## W₃Nb (110) surface in Fm3̄m, film thickness 6.7 Å
HSE12s+SOC results
remark: doubtful: it includes the strain energy of another functional's geometry
surface energy: 3.65 J/m²